Calculated properties

| formula | space group | system | functional | remark | formation energy [eV] |
|---|---|---|---|---|---|
| KHBr2 | P63/mmc | neutral H-site vacancy, 32-atom cell, from the pure elements | N12 | doubtful: it includes the strain energy of another functional's geometry | 1.14 |
| Ba3Au | Cmcm | neutral Ba-site vacancy (14-fold site), 24-atom cell, Au-rich | DFT (PBEsol) | - | 0.83 |
| InAl4P5 | I-4m2 | neutral Al antisite on the In site, 50-atom cell, from the pure elements | DFT (LDA) | doubtful: it includes the strain energy of another functional's geometry | -0.81 |
| MnAgAl2 | P4/mmm | neutral Mn-site vacancy, 32-atom cell, from the pure elements | DFT (PBEsol) | - | 0.95 |
| LaIr2GaGe | P4/nmm | neutral Ga interstitial, 30-atom cell, from the pure elements | r2SCAN+SOC | doubtful: it includes the strain energy of another functional's geometry | 2.90 |
| MgMnBi2S4Cl2 | C2/m | neutral Cl interstitial, 30-atom cell, from the pure elements | r2SCAN+rVV10 | not the ground state | 1.04 |
| HfRh2Ga | P4/mmm | neutral Hf antisite on the Rh site, 32-atom cell, from the pure elements | hybrid DFT (HSE06) | doubtful: it includes the strain energy of another functional's geometry | 2.74 |
| SrNiSnGe2 | I4mm | neutral Sn antisite on the Ge site, 25-atom cell, from the pure elements | PET-MAD-S 1.6 (machine-learned potential) | - | 0.08 |